DFT results

Al<sub>2</sub>Ti<sub>2</sub>CN (Imm2, #44)
functional: PBEsol
volume: 12.2 Å³/atom

Sc2InGaO6 (Cm), F substituting for O (next to 1 Ga), 1 in 18
functional: PBE
substitution energy: 0.43 eV

Pt<sub>2</sub>Nb (010) (Immm, #71), 9.9 Å thick layer
functional: PBE
surface energy: 2.66 J/m2

Zr<sub>3</sub>Te<sub>2</sub>S (10-10) (R32, #155), 5.5 Å thick layer
functional: r2SCAN+SOC
remark: doubtful: it includes the strain energy of another functional's geometry
surface energy: 0.96 J/m2

ordered In<sub>0.5</sub>Ga<sub>0.5</sub>P (11-20) (P3m1, #156), 4.0 Å thick layer
functional: HSE06@PBE
electron affinity: 3.50 eV

CuPt-type In<sub>0.5</sub>Ga<sub>0.5</sub>As (11-20), 10.4 Å thick layer
functional: r²SCAN
calculated band gap: 1.05 eV
measured: In0.5Ga0.5As (alloy, F-43m): band gap 0.72 eV (polycrystal, 300 K, direct, n = 5e16 to 2.5e18 cm-3, photoconductivity)

ordered Cd<sub>0.5</sub>Mg<sub>0.5</sub>Te (11-20) (P3m1, #156), 4.6 Å thick layer
functional: HSE06@PBE
calculated smallest direct gap: 3.334 eV

B<sub>3</sub>NP<sub>2</sub> (100) (Imm2, #44), 6.0 Å thick layer
functional: PBEsol
electron affinity: 4.73 eV